DFT results

Crystal	Symmetry	System	Functional	Enthalpy of formation [eV atom⁻¹]	expt.
Au2Rb2Zn	#63	-	r²SCAN	-0.25	-
AsHf3Sb2Ti3	#189	-	r²SCAN	-0.71	-
LiTaTe4Tl2	#121	-	r2SCAN+rVV10	-0.48	-
FeSi2	#64	-	r²SCAN	-0.28	formation enthalpy -81.2 kJ/mol, or -0.281 eV/atom (298 K)
CaFeGe2O6	C2/c	-	r2SCAN+U	-2.21	-
AuCs3Te	#129	-	GGA-PBE	-0.74	-
Ca2CoFeO5	Pmc21	-	r²SCAN	-2.26	-
MoI3	R-3	-	r2SCAN+rVV10	-0.37	MoI3 (phase not stated): formation enthalpy -113 kJ/mol
Co12Ni5Y2	#160	-	GGA-PBEsol	-0.11	-
NaBiHf2O6	Pc	-	r²SCAN	-2.87	-
CsBa2BiCl2	P-3m1	-	HSEsol	-1.85	-
ClIrTe	#62	-	r2SCAN+D4	-0.45	-
La2NiO6Tc	#14	-	r2SCAN+U	-2.77	-
double perovskite Ca2InO6Ta	-	-	r²SCAN	-2.98	-
As3Na5Si	#12	non-spin-polarized	GGA-PBE	-0.39	-
Br4Cl4N3P3	#8	-	r2SCAN+D4	-0.53	-
Ar2F6MoSr	#225	-	r2SCAN+U	-2.65	-
LiRbTe4Y2	#166	-	r²SCAN	-1.60	-
Tl3MoCl5	C2	-	r2SCAN+U+rVV10	-1.10	-
Nb6O13	#12	-	GGA-PBEsol	-2.63	-
CuGaMg	#189	-	r²SCAN	-0.16	-
NaInO2	I-42d	-	GGA-PBE	-1.51	-
CrNa2O4Ti	#12	-	r2SCAN+U	-2.49	-
Be11C4N2	#156	-	r2SCAN+rVV10	-0.52	-
chalcopyrite CuGaSe2	-	-	r2SCANh	-0.63	formation enthalpy -316.6 kJ/mol
tetragonal CaF3Rb	-	-	r2SCAN+rVV10	-3.77	-
CdCl2-type CoCl2	R-3m	-	r2SCAN+U+rVV10	-1.06	formation enthalpy -312.5 kJ/mol, or -1.08 eV/atom (hexagonal, 298 K)
HgKNaTe2	#119	-	r²SCAN	-0.82	-
GaMg2Ni3O8	#12	-	r²SCAN	-1.80	-
OsV2O6	P21	-	r²SCAN	-2.12	-
FeO6Y2Zn	#14	-	r2SCAN+U	-2.75	-
half-Heusler LuNiBi	F-43m	-	r²SCAN	-0.69	-